First-principles data

* hexagonal Cu3Co (space group P63/mmc, No. 194): EAM (force field) bulk modulus B0 133 GPa